Calculated properties

InHf3N2 in P63/mmc / LDA / volume 14.3 Å³ per atom
perovskite DyVO₃, (100) surface plane, on: anion / r²SCAN+U / energy of adsorption Ead of H bound to an anion 0.04 eV